Calculated properties

Calculations on NiNbZr (P21/m, monoclinic) with r²SCAN yield a mean atoms-in-molecules (AIM) charge on Zr of 1.35 e, a mean atoms-in-molecules (AIM) charge on Nb of 0.21 e and a mean atoms-in-molecules (AIM) charge on Ni of -1.57 e.
With r2SCAN+rVV10, we obtain for C14H18N2S6 (P-1, triclinic) an energy above the ground-state hull of 147 meV/atom, an E_coh per atom of 4.50 eV per atom and a crystal density of 1.60 g/cm3.
With r2SCAN+rVV10, we obtain for AcCeCs2Se4 (P2/m, monoclinic) a magnetization M of 0.00 μ_B/atom.
With r²SCAN, we obtain for NaCuPd2F8 (P-1) an energy above the ground-state hull of 54 meV/atom, an E_coh per atom of 3.46 eV per atom and a crystal density of 4.82 g/cm3.